First-principles data

* phosphorus-doped ZnTe with a dopant concentration of 10^19.3 cm⁻³, grown at 1000 °C with anion share 0 and a hydrogen partial pressure of 10^0 bar: our DFT code (r²SCAN) (remark: in holes, at the solubility limit) log10 doping limit (cm⁻³) 20.34
* 800 °C-grown Ge with 10^17.3/cm³ Ga doping: VASP (PBEsol with hybrid band edges) (remark: in holes, at the solubility limit) log10 doping limit (cm⁻³) 20.58
* 3C-SiC, doped with 10^18.05 cm⁻³ B, grown at 1800 °C with anion share 1: our DFT code (r²SCAN) (remark: in holes, at the solubility limit) log10 doping limit (cm⁻³) 18.83
* GaAs:Be ([Be] = 10^20.35 cm⁻³, growth temperature 900 °C, anion share 0.7): VASP (PBEsol with hybrid band edges) (remark: in holes, at the solubility limit) log10 doping limit (cm⁻³) 20.26
* SnSe:Na ([Na] = 10^19.55 cm⁻³, growth temperature 575 °C, anion share 1): our DFT code (r²SCAN) (remark: in holes, at the solubility limit) log10 doping limit (cm⁻³) 20.51